DFT results

Calculations on the reaction Hf-O + H2 → Hf-H + H-O of one molecule with one Hf-O bond in amorphous-phase HfO2 (at one 2.35 Å bond picked for a low transition state, with the attacked Hf bonded to 6 O, and the leaving O to 3 Hf at angles of 101° and 139° to the bond, before the molecule comes) with r2SCAN+rVV10 (remark: a learned potential made the glass) yield a Bader atomic charge Q of the attacked hafnium centre of 2.64 e and a Bader charge q(O) of the leaving atom of -1.30 e.